Simulation summary

- Zr36Ni11N12I (Pmm2): DFT-r2SCAN formation energy -1.02 eV/atom
- Hf2NiPt5 (Amm2): DFT-r2SCAN formation energy -1.04 eV/atom